AuSbSe in Cm (temperature: 300 K) was studied in r²SCAN+rVV10 (remark: metallic, and in good metals electrons carry most of the heat; the lattice part leaves out scattering by electrons, so may be too high), where its lattice thermal conductivity κL of an individual 100 nm crystallite along the a axis equals 1.4 W/m·K, its intragranular κ_lat along the b axis (grain size 100 nm) equals 6.2 W/m·K and its lattice thermal conductivity κL of an individual 100 nm crystallite along the c axis equals 2.7 W/m·K.

the sodium neptunium plutonium nitride Na2NpPuN4 in P2/m (temperature: 300 K) was studied in r²SCAN, where its lattice thermal conductivity κL of an individual 100 nm crystallite along the a axis equals 2.2 W/m·K, its intragranular κ_lat along the b axis (grain size 100 nm) equals 6.7 W/m·K and its lattice thermal conductivity κL of an individual 100 nm crystallite along the c axis equals 5.3 W/m·K.

Sr2SbH in P4/nmm (temperature: 600 K) was studied in r²SCAN+rVV10, where its lattice thermal conductivity κL of an individual 100 nm crystallite along the a axis equals 1.8 W/m·K, its intragranular κ_lat along the b axis (grain size 100 nm) equals 1.8 W/m·K and its lattice thermal conductivity κL of an individual 100 nm crystallite along the c axis equals 1.2 W/m·K.

Within r²SCAN, ε-VO(PO4) in Cc (at 600 K) is found to have a lattice thermal conductivity κL of an individual 100 nm crystallite along the a axis of 3.5 W/m·K, an intragranular κ_lat along the b axis (grain size 100 nm) of 1.8 W/m·K and a lattice thermal conductivity κL of an individual 100 nm crystallite along the c axis of 3.2 W/m·K.

Within r²SCAN+U, the magnesium nickel fluoride MgNiF4 in I41md (temperature: 600 K) is found to have a lattice thermal conductivity κL of an individual 100 nm crystallite along the a axis of 4.9 W/m·K, an intragranular κ_lat along the b axis (grain size 100 nm) of 4.9 W/m·K and a lattice thermal conductivity κL of an individual 100 nm crystallite along the c axis of 6.7 W/m·K.

Within r²SCAN+rVV10, Te2SeO7 in Pmn21 (temperature: 300 K) is found to have a lattice thermal conductivity κL of an individual 100 nm crystallite along the a axis of 1.1 W/m·K, an intragranular κ_lat along the b axis (grain size 100 nm) of 1.1 W/m·K and a lattice thermal conductivity κL of an individual 100 nm crystallite along the c axis of 1.9 W/m·K.

magnesium hafnate in R3c (temperature: 600 K) was studied in r²SCAN, where its lattice thermal conductivity κL of an individual 100 nm crystallite along the a axis equals 3.7 W/m·K, its intragranular κ_lat along the b axis (grain size 100 nm) equals 3.7 W/m·K and its lattice thermal conductivity κL of an individual 100 nm crystallite along the c axis equals 4.2 W/m·K.

the manganese iron oxide MnFe3O5 in Cmcm (temperature: 300 K) was studied in r²SCAN+U, where its lattice thermal conductivity κL of an individual 100 nm crystallite along the a axis equals 6.0 W/m·K, its intragranular κ_lat along the b axis (grain size 100 nm) equals 3.3 W/m·K and its lattice thermal conductivity κL of an individual 100 nm crystallite along the c axis equals 3.0 W/m·K.

Within r²SCAN+rVV10, the yttrium magnesium scandium selenide YMgScSe4 in Imma (temperature: 300 K) is found to have a lattice thermal conductivity κL of an individual 100 nm crystallite along the a axis of 3.0 W/m·K, an intragranular κ_lat along the b axis (grain size 100 nm) of 3.1 W/m·K and a lattice thermal conductivity κL of an individual 100 nm crystallite along the c axis of 2.8 W/m·K.

Within r²SCAN, CuAlTeS in Cc (at 600 K) is found to have a lattice thermal conductivity κL of an individual 100 nm crystallite along the a axis of 1.7 W/m·K, an intragranular κ_lat along the b axis (grain size 100 nm) of 1.6 W/m·K and a lattice thermal conductivity κL of an individual 100 nm crystallite along the c axis of 1.9 W/m·K.

magnesium boron nitride in P63/m (temperature: 300 K) was studied in r²SCAN, where its lattice thermal conductivity κL of an individual 100 nm crystallite along the a axis equals 8.7 W/m·K, its intragranular κ_lat along the b axis (grain size 100 nm) equals 8.7 W/m·K and its lattice thermal conductivity κL of an individual 100 nm crystallite along the c axis equals 8.3 W/m·K.

orthorhombic Ni4Nb2O9 in Pbcn (temperature: 600 K) was studied in r²SCAN+U, where its lattice thermal conductivity κL of an individual 100 nm crystallite along the a axis equals 2.5 W/m·K, its intragranular κ_lat along the b axis (grain size 100 nm) equals 3.0 W/m·K and its lattice thermal conductivity κL of an individual 100 nm crystallite along the c axis equals 2.3 W/m·K.

Within r²SCAN, yttrium oxyselenide in P-3m1 (temperature: 300 K) is found to have a lattice thermal conductivity κL of an individual 100 nm crystallite along the a axis of 10 W/m·K, an intragranular κ_lat along the b axis (grain size 100 nm) of 10 W/m·K and a lattice thermal conductivity κL of an individual 100 nm crystallite along the c axis of 8.5 W/m·K.

Within r²SCAN, γ-yttrium pyrosilicate (temperature: 600 K) is found to have a lattice thermal conductivity κL of an individual 100 nm crystallite along the a axis of 2.4 W/m·K, an intragranular κ_lat along the b axis (grain size 100 nm) of 2.5 W/m·K and a lattice thermal conductivity κL of an individual 100 nm crystallite along the c axis of 2.7 W/m·K.

Within r²SCAN+U, the lanthanum molybdenum oxide La7Mo7O30 in R-3 (temperature: 300 K) is found to have a lattice thermal conductivity κL of an individual 100 nm crystallite along the a axis of 1.4 W/m·K, an intragranular κ_lat along the b axis (grain size 100 nm) of 1.4 W/m·K and a lattice thermal conductivity κL of an individual 100 nm crystallite along the c axis of 2.0 W/m·K.

Within r²SCAN, KVP2S7 in C2 (temperature: 300 K) is found to have a lattice thermal conductivity κL of an individual 100 nm crystallite along the a axis of 0.90 W/m·K, an intragranular κ_lat along the b axis (grain size 100 nm) of 0.51 W/m·K and a lattice thermal conductivity κL of an individual 100 nm crystallite along the c axis of 0.24 W/m·K.